Calculated properties

* La6CoIr2 (space group P21/c): r²SCAN EFG tensor eigenvalue V_zz for Ir -23.2 ×10²¹ V/m², asymmetry parameter of the electric field gradient at Ir 0.03
* monoclinic Al1 Ni4 Pt1 (space group C2/m, monoclinic): r²SCAN EFG tensor eigenvalue V_zz for Pt -8.99 ×10²¹ V/m², asymmetry parameter of the electric field gradient at Pt 0.38
* tetragonal Ag2 Pt1 Zn5 (space group I4/mmm, tetragonal): r²SCAN EFG tensor eigenvalue V_zz for Pt -1.75 ×10²¹ V/m², asymmetry parameter of the electric field gradient at Pt 0.00
* monoclinic Au2 Ca8 Pd1 (space group Cm, monoclinic): r²SCAN EFG tensor eigenvalue V_zz for Au -17.1 ×10²¹ V/m², asymmetry parameter of the electric field gradient at Au 0.42
* triclinic Au1 Nb3 Ti3 (space group P1̄, triclinic): r²SCAN EFG tensor eigenvalue V_zz for Au 11.0 ×10²¹ V/m², asymmetry parameter of the electric field gradient at Au 0.27, abs(C_Q) for Au 145 MHz, highest pure quadrupole resonance frequency of gold 73.5 MHz
* Ca5In2Sb (space group I4/mcm): r²SCAN EFG tensor eigenvalue V_zz for In 6.07 ×10²¹ V/m², asymmetry parameter of the electric field gradient at In 0.15, abs(C_Q) for In 113 MHz, highest pure quadrupole resonance frequency of indium 18.9 MHz, EFG tensor eigenvalue V_zz for Sb -3.04 ×10²¹ V/m², asymmetry parameter of the electric field gradient at Sb 0.00
* tetragonal Ir1 Mg8 (space group I4/mmm, tetragonal): r²SCAN EFG tensor eigenvalue V_zz for Ir 7.46 ×10²¹ V/m², asymmetry parameter of the electric field gradient at Ir 0.00, abs(C_Q) for Ir 147 MHz, highest pure quadrupole resonance frequency of iridium 73.6 MHz
* orthorhombic Au2 Ba1 Zn1 (space group Pnma, orthorhombic): r²SCAN EFG tensor eigenvalue V_zz for Au -26.1 ×10²¹ V/m², asymmetry parameter of the electric field gradient at Au 0.88
* trigonal HgTe (mercuric telluride) (space group P3₂21, trigonal): r2SCAN+rVV10 EFG tensor eigenvalue V_zz for Hg -43.3 ×10²¹ V/m², asymmetry parameter of the electric field gradient at Hg 0.09, abs(C_Q) for Hg 405 MHz, highest pure quadrupole resonance frequency of mercury 203 MHz
* orthorhombic Mg5 Pt1 Y1 (space group Cmcm, orthorhombic): r²SCAN EFG tensor eigenvalue V_zz for Pt 10.5 ×10²¹ V/m², asymmetry parameter of the electric field gradient at Pt 0.05
* monoclinic Fe1 Ir1 (space group C2/m, monoclinic): r²SCAN EFG tensor eigenvalue V_zz for Ir -5.04 ×10²¹ V/m², asymmetry parameter of the electric field gradient at Ir 0.08, abs(C_Q) for Ir 99.5 MHz, highest pure quadrupole resonance frequency of iridium 49.8 MHz
* tetragonal Cd1 F6 Hg2 (space group P4₂/mnm, tetragonal): r²SCAN EFG tensor eigenvalue V_zz for Hg 13.6 ×10²¹ V/m², asymmetry parameter of the electric field gradient at Hg 0.09, abs(C_Q) for Hg 127 MHz, highest pure quadrupole resonance frequency of mercury 63.6 MHz
* orthorhombic In3 Pt1 (space group Pnma, orthorhombic): r²SCAN EFG tensor eigenvalue V_zz for Pt -2.75 ×10²¹ V/m², asymmetry parameter of the electric field gradient at Pt 0.72
* LaVO3 (space group P21/c): r2SCAN+U EFG tensor eigenvalue V_zz for La -10.1 ×10²¹ V/m², asymmetry parameter of the electric field gradient at La 0.82, abs(C_Q) for La 50.1 MHz, highest pure quadrupole resonance frequency of lanthanum 9.96 MHz
* tetragonal Mg1 Pd4 Pt1 Sb1 (space group P4/mmm, tetragonal): r²SCAN EFG tensor eigenvalue V_zz for Pt -13.0 ×10²¹ V/m², asymmetry parameter of the electric field gradient at Pt 0.00
* monoclinic Bi1 Hg2 K3 O6 (space group C2/m, monoclinic): r²SCAN EFG tensor eigenvalue V_zz for Hg -55.0 ×10²¹ V/m², asymmetry parameter of the electric field gradient at Hg 0.16
* orthorhombic Au1 In2 Te1 (space group Pmn2₁, orthorhombic): r2SCAN+rVV10 EFG tensor eigenvalue V_zz for Au -20.1 ×10²¹ V/m², asymmetry parameter of the electric field gradient at Au 0.04, abs(C_Q) for Au 265 MHz, highest pure quadrupole resonance frequency of gold 133 MHz
* monoclinic Au1 P1 S1 Se2 Tl1 (space group C2/m, monoclinic): r2SCAN+rVV10 EFG tensor eigenvalue V_zz for Au -45.9 ×10²¹ V/m², asymmetry parameter of the electric field gradient at Au 0.16, abs(C_Q) for Au 608 MHz, highest pure quadrupole resonance frequency of gold 305 MHz
* orthorhombic Fe1 Ir1 Ni1 Ta1 (space group Pmmm, orthorhombic): r²SCAN EFG tensor eigenvalue V_zz for Ir 6.00 ×10²¹ V/m², asymmetry parameter of the electric field gradient at Ir 0.56
* orthorhombic As3 Au1 Ba2 (space group Fmmm, orthorhombic): r2SCAN+rVV10 EFG tensor eigenvalue V_zz for Au 32.0 ×10²¹ V/m², asymmetry parameter of the electric field gradient at Au 0.79, abs(C_Q) for Au 423 MHz, highest pure quadrupole resonance frequency of gold 233 MHz
* rhombohedral Br1 La1 Rh1 (space group R3̄m, rhombohedral): r2SCAN+rVV10 EFG tensor eigenvalue V_zz for Rh 3.35 ×10²¹ V/m², asymmetry parameter of the electric field gradient at Rh 0.00
* monoclinic Ga3 Ir2 La3 (space group C2/m, monoclinic): r²SCAN EFG tensor eigenvalue V_zz for Ir 51.9 ×10²¹ V/m², asymmetry parameter of the electric field gradient at Ir 0.46, abs(C_Q) for Ir 1025 MHz, highest pure quadrupole resonance frequency of iridium 530 MHz
* Ca2MnIr2 (space group Immm): r²SCAN EFG tensor eigenvalue V_zz for Ir -21.9 ×10²¹ V/m², asymmetry parameter of the electric field gradient at Ir 0.87, abs(C_Q) for Ir 432 MHz, highest pure quadrupole resonance frequency of iridium 241 MHz
* AgAuO2 (space group P21/c): r²SCAN EFG tensor eigenvalue V_zz for Au 14.4 ×10²¹ V/m², asymmetry parameter of the electric field gradient at Au 0.20, abs(C_Q) for Au 191 MHz, highest pure quadrupole resonance frequency of gold 96.0 MHz
* monoclinic Cu1 Pt2 Zn6 (space group C2/m, monoclinic): r²SCAN EFG tensor eigenvalue V_zz for Pt -3.40 ×10²¹ V/m², asymmetry parameter of the electric field gradient at Pt 0.74
* tetragonal Fe1 Ir2 Mn1 (space group P4/mmm, tetragonal): r²SCAN EFG tensor eigenvalue V_zz for Ir 14.2 ×10²¹ V/m², asymmetry parameter of the electric field gradient at Ir 0.41, abs(C_Q) for Ir 280 MHz, highest pure quadrupole resonance frequency of iridium 144 MHz
* monoclinic Ca4 Rh1 Sn1 (space group C2/c, monoclinic): r²SCAN EFG tensor eigenvalue V_zz for Rh -12.5 ×10²¹ V/m², asymmetry parameter of the electric field gradient at Rh 0.44, EFG tensor eigenvalue V_zz for Sn 13.7 ×10²¹ V/m², asymmetry parameter of the electric field gradient at Sn 0.04
* tetragonal Al1 Fe1 Ir2 (space group P4/mmm, tetragonal): r²SCAN EFG tensor eigenvalue V_zz for Ir 1.35 ×10²¹ V/m², asymmetry parameter of the electric field gradient at Ir 0.00, abs(C_Q) for Ir 26.6 MHz, highest pure quadrupole resonance frequency of iridium 13.3 MHz
* cubic Al1 Ir2 Mg3 (space group Fd3̄m, cubic): r²SCAN EFG tensor eigenvalue V_zz for Ir -13.8 ×10²¹ V/m², asymmetry parameter of the electric field gradient at Ir 0.00
* monoclinic Fe1 Ir1 Sc4 (space group C2/c, monoclinic): r²SCAN EFG tensor eigenvalue V_zz for Ir 12.6 ×10²¹ V/m², asymmetry parameter of the electric field gradient at Ir 0.67, abs(C_Q) for Ir 249 MHz, highest pure quadrupole resonance frequency of iridium 133 MHz
* orthorhombic Ga4 Ir1 Pd1 Sc2 (space group Amm2, orthorhombic): r²SCAN EFG tensor eigenvalue V_zz for Ir 11.9 ×10²¹ V/m², asymmetry parameter of the electric field gradient at Ir 0.13, abs(C_Q) for Ir 235 MHz, highest pure quadrupole resonance frequency of iridium 118 MHz
* Ba3Ir (space group P63/mcm): r2SCAN+rVV10 EFG tensor eigenvalue V_zz for Ba 3.78 ×10²¹ V/m², asymmetry parameter of the electric field gradient at Ba 0.06, abs(C_Q) for Ba 21.6 MHz, highest pure quadrupole resonance frequency of barium 10.8 MHz, EFG tensor eigenvalue V_zz for Ir -2.18 ×10²¹ V/m², asymmetry parameter of the electric field gradient at Ir 0.00